Calculated properties

compound & space group & system & theory & HSE06 band gap with 45% exact exchange [eV] \\
\hline
Rb4O15 & P1 & share: 45 & HSE06 with 45% exact exchange & 1.71 \\